Computed values

ωB97M-V//r²SCAN+rVV10 run on a-SiO₂ with an OH site density of 4.1 sites/nm², reaction O-H* + HfCpCl3 → O-Hf(C5H5)Cl2* + HCl (HfCpCl3 = trichloro(cyclopentadienyl)hafnium) at a full inhibitor layer of (dimethylamino)trimethylsilane (bound by SiMe3(NMe2) + H* → SiC3H9* + C2H7N; 2.8 per nm²), 1.45 nm² cell (remark: not checked against measurements; one patch of a glass that a learned potential made; the slab has a lower form) finished: transition-state energy referenced to the reactants at infinite separation = 1.37 eV, surface reaction barrier starting from the adsorbed state = 2.06 eV, transition-state energy difference between the inhibited and uninhibited surfaces (inhibited − uninhibited, each at its best site) = 1.72 eV, ΔE_rxn (separated reactants → adsorbed products) = 0.85 eV, overall energy change of reaction from isolated reactants to isolated products = 0.69 eV